First-principles data

Co2NiCu2Al5 in Cm by r2SCAN meta-GGA → average first-shell bond length around the Co site 2.517 Å
CoSi in C2/m by r2SCAN meta-GGA → average first-shell bond length around the Co site 2.404 Å
Ta2Co2SiGe in Pm by r2SCAN meta-GGA (remark: doubtful: the result may have an error that comes from the set-up or the analysis) → average first-shell bond length around the Co site 2.662 Å
Sr2Co2CP2 in C2/m by r2SCAN meta-GGA → average first-shell bond length around the Co site 1.743 Å
Mg2Co10As3P in C2 by DFT (PBEsol) → average first-shell bond length around the Co site 2.455 Å
La2Co2CSi2 in C2/m by r2SCAN meta-GGA → average first-shell bond length around the Co site 1.777 Å